{"compound": "KO3RbZr", "space_group": "C2/m", "method": "r2SCAN+rVV10", "total magnetic moment per atom [μ_B/atom]": 0.00}
{"compound": "ZnAl2O4 spinel", "space_group": "Fd-3m", "method": "r2SCAN meta-GGA", "total magnetic moment per atom [μ_B/atom]": 0.00}
{"compound": "Rh2Si", "space_group": "Pnma", "method": "r2SCAN meta-GGA", "total magnetic moment per atom [μ_B/atom]": 0.00}
{"compound": "CdO6Pb2U", "space_group": "P2_1/c", "method": "r2SCAN meta-GGA", "total magnetic moment per atom [μ_B/atom]": 0.00}
{"compound": "ZnF2", "space_group": "P3121", "method": "r2SCAN meta-GGA", "total magnetic moment per atom [μ_B/atom]": 0.00}
{"compound": "RbBa3(N3)Te3", "space_group": "P21/m", "method": "r2SCAN meta-GGA", "total magnetic moment per atom [μ_B/atom]": 0.00}
{"compound": "AsInO4", "space_group": "I4_1/amd", "method": "r2SCAN+rVV10", "total magnetic moment per atom [μ_B/atom]": 0.00}
{"compound": "AcSBr", "space_group": "P63mc", "method": "r2SCAN meta-GGA", "total magnetic moment per atom [μ_B/atom]": 0.00}
{"compound": "AgAuO4Sc2", "space_group": "R-3m", "method": "HSE06 hybrid DFT", "total magnetic moment per atom [μ_B/atom]": 0.00}
{"compound": "GaGdLa2O6", "space_group": "Cmc2_1", "method": "r2SCAN meta-GGA", "total magnetic moment per atom [μ_B/atom]": 0.00}
{"compound": "BaBe3Se4", "space_group": "C2/m", "method": "r2SCAN+rVV10", "total magnetic moment per atom [μ_B/atom]": 0.00}
{"compound": "Ac2BaO5Zn", "space_group": "I4/mcm", "method": "r2SCAN meta-GGA", "total magnetic moment per atom [μ_B/atom]": 0.00}